{"formula": "LiCa2PSe", "sg": "P4/mmm", "case": "-3% biaxial strain in the (001) plane", "xc": "PBEsol", "volume per atom [A^3/atom]": 24.0}
{"formula": "V₆Pd₂CuAu", "sg": "No. 38", "case": "-2% uniaxial strain along [001]", "xc": "HSE06", "volume per atom [A^3/atom]": 13.7}
{"formula": "RuAu₅", "sg": "No. 65", "xc": "PET-OMat-S (machine-learned potential)", "volume per atom [A^3/atom]": 17.3}
{"formula": "beta-InSe", "sg": "No. 194", "case": "-1% uniaxial strain along [1-100]", "xc": "LDA", "volume per atom [A^3/atom]": 27.7}
{"formula": "K2CdGeS4", "sg": "I-4", "xc": "r2SCAN", "volume per atom [A^3/atom]": 27.0}
{"formula": "SnGe₁₂Si₃", "sg": "No. 156", "case": "-1.5% biaxial strain in the (0001) plane", "xc": "HISS", "volume per atom [A^3/atom]": 22.0}
{"formula": "Hf₂Au₂CuZnAl₂", "sg": "No. 115", "xc": "HSE06", "volume per atom [A^3/atom]": 16.9}
{"formula": "Ca₂BiI", "sg": "No. 166", "xc": "PBEsol", "volume per atom [A^3/atom]": 34.4}
{"formula": "NaAgGa₂S₄", "sg": "No. 82", "xc": "PBEsol", "volume per atom [A^3/atom]": 21.9}
{"formula": "NiCu2Sn2", "sg": "P-6m2", "xc": "LDA", "volume per atom [A^3/atom]": 15.7}
{"formula": "LuAu₄Sn", "sg": "No. 191", "xc": "r²SCAN+SOC", "volume per atom [A^3/atom]": 20.0}
{"formula": "Hf4NiGe", "sg": "I422", "xc": "optB88-vdW", "volume per atom [A^3/atom]": 18.6}
{"formula": "LiSbS₂", "sg": "No. 62", "xc": "BEEF-vdW", "volume per atom [A^3/atom]": 23.1}
{"formula": "ReAlSn", "sg": "No. 107", "xc": "SevenNet-0 (machine-learned potential)", "volume per atom [A^3/atom]": 16.6}
{"formula": "Ti₂Rh₄Ni₂B", "sg": "No. 139", "xc": "HISS", "volume per atom [A^3/atom]": 12.3}
{"formula": "LaCuOTe", "sg": "P4/nmm", "xc": "PBEsol", "volume per atom [A^3/atom]": 19.6}